CsMg3ZnPAs2 (Pmm2), -0.5% biaxial strain in the (010) plane
functional: GGA-PBEsol
photon energy at which the absorption coefficient reaches 10 μm⁻¹: 2.255 eV
reflectivity R(λ = 589 nm): 33.41 %
refractive index n (λ = 589 nm): 3.703
optical extinction coefficient at a wavelength of 589 nm: 0.356
refractive index n (λ = 193 nm): 0.982
optical extinction coefficient at a wavelength of 193 nm: 1.944

RbCoGaF₆ (P3̄1m, trigonal)
functional: r²SCAN
cell volume per atom: 17 Å³ per atom

K₃AsP₂ (C2/c, monoclinic)
functional: optPBE-vdW
conduction-band effective mass: 1.84 m₀

Sr₂YO₃ (P3̄m1, trigonal), P3̄m1 ordering, 33% unlike pairs
functional: HSE
computed E_gap: 0.0 eV

CrTa₄NbSi₆ (P2/m, monoclinic)
functional: MS1
DOS near EF (about ±0.4 eV): 0.531 states/eV per atom
spin polarisation of the electronic states near the Fermi level: -0.53 %
max. atomic spin moment ms: 2.840 μB

Mn5Sn6 (Immm), on the lattice of Mn5Ga6
functional: HSE
remark: doubtful: it relaxed to a cell whose proportions differ from the given one's by over 8%
computed E_gap: 0.0 eV

Ni₂CuGa (P4/mmm, tetragonal), with the lattice vectors of Ni₂CuSn
functional: SCAN+rVV10
DOS near EF (about ±0.2 eV): 0.395 states/eV per atom
max. atomic spin moment ms: 0.000 μB

PdCoNiAuIn₆ (Pm, monoclinic), -1.5% biaxial strain parallel to (001)
functional: r²SCAN
remark: doubtful
strain energy: 5.034 meV atom⁻¹

CoIr₂PdGe₄ (Pm, monoclinic)
functional: GGA-PBEsol
cell volume per atom: 15 Å³ per atom

La₃AuN₃ (P4/mmm, tetragonal)
functional: GGA-PBEsol
DOS near EF (about ±0.2 eV): 0.265 states/eV per atom

AlGaS₂Se (Cm, monoclinic)
functional: DFT-LDA
hole effective mass (harmonic mean over directions): 0.750 m₀

InSnCrH₆ (P6̄m2, hexagonal)
functional: rVV10
cell volume per atom: 12 Å³ per atom

Sn2Te3 (R-3m), +3% biaxial strain in the (0001) plane
functional: rVV10
cell volume per atom: 34 Å³ per atom

HfTi₃C₃Si (R3m, rhombohedral), +1% [0001] uniaxial strain, lateral dimensions fixed
functional: r²SCAN
mean nearest-neighbour (NN) spacing: 2.222 Å
d_min(Ti–first shell): 2.103 Å
longest Ti–X distance (X = first-shell neighbor): 2.254 Å

cubic CaVO₃ (Pm3̄m, cubic)
functional: DFT-LDA
remark: doubtful
max. atomic spin moment ms: 0.169 μB

RuPtAl₂ (P4/mmm, tetragonal), P4/mmm ordering, 67% unlike pairs
functional: GGA-PBEsol
computed E_gap: 0.0 eV

ordered InP₀.₄Sb₀.₆ (Immm, orthorhombic)
functional: optB88-vdW
computed E_gap: 0.0 eV

Ca2LaRuO6 (P-1)
functional: MACE-MPA-0+D3(BJ) (machine-learned potential)
remark: doubtful; without LO-TO splitting
highest optical phonon frequency at Γ: 694 cm-1

MnP-type ZrTe
functional: SCAN
DOS near EF (about ±0.2 eV): 0.394 states/eV per atom

Ti2CoNiGe2 (Pmc21)
functional: r²SCAN
E_f: -0.6 eV atom⁻¹

MgPbBi2 (P4/mmm)
functional: HSE
remark: doubtful: it includes the strain energy of another functional's geometry
E_f: 0.0 eV atom⁻¹

Ru2CoNi2Al3 (R3m)
functional: GGA-PBEsol
total magnetic moment per atom: 0.3 Bohr magnetons per atom

BaBiAlS4 (C2/m)
functional: PET-OMAD-S (machine-learned potential)
lowest q = 0 optical phonon frequency ν_opt (minus sign if imaginary): -81.52 cm-1

Ni2GeS4 (Fd-3m), -3% biaxial strain in the (001) plane
functional: r²SCAN
cell volume per atom: 17 Å³ per atom